Q: What does HSEsol give for alpha-quartz silicon(IV) oxide (-4.5% (0001) biaxial strain, out-of-plane dimension fixed)?
A: The theoretical band gap E_g is 7.9 eV.
As measured, unstrained SiO2 (quartz, P3121) has a band gap of 9.0 eV (approximate).

Q: What does Stillinger-Weber (force field) give for HgZnS2 (P3m1)?
A: The volume is 22 Å3/atom.